First-principles data

Q: What does r2SCAN+rVV10 give for W2Au3P5 [Pmn2_1]?
A: The enthalpy of formation is -0.3 eV atom⁻¹.

Task: estimate the r2SCAN+rVV10 result for Ba2Sb2Te5 [Pnnm].
Answer: enthalpy of formation -1.0 eV atom⁻¹

Q: What does DFT-r2SCAN give for titanium diboride (TiB2) [I4_1/amd]?
A: The total magnetic moment per atom is 0.0 μB per atom.

Task: estimate the DFT-r2SCAN result for LaTa5N4 [P2/m].
Answer: total magnetic moment per atom 0.0 μB per atom

Task: estimate the DFT-r2SCAN result for RuNb2O6 [P2_12_12_1].
Answer: enthalpy of formation -2.4 eV atom⁻¹

Q: What does DFT-r2SCAN give for Pd2C [Cmcm]?
A: The atomic volume is 13 Å³ per atom.

Q: What does r2SCAN+U give for Li10Fe6V(PO4)8 [P1]?
A: The energy relative to competing phases is 20 meV per atom.

Q: What does DFT-r2SCAN give for In4WO5 [P2_1/c]?
A: The density ρ is 7.21 g/cc, the energy relative to competing phases is 83 meV per atom, the crystal binding energy relative to isolated atoms is 4.65 eV atom⁻¹ and the DOS at the Fermi level is 0.10 per eV per atom.

Task: estimate the DFT-r2SCAN result for Nb5CuB3 [P4/mbm].
Answer: total magnetic moment per atom 0.0 μB per atom

Task: estimate the r2SCAN+rVV10 result for ScAs3S6 [P6_3].
Answer: computed band gap Eg 1.5 eV

Task: estimate the DFT-r2SCAN result for Cs2BaI4 [C2].
Answer: incompressibility 12 GPa

Q: What does SCAN give for NaBiTc2O6 [R32]?
A: The computed Eg^dir is 1.64 eV.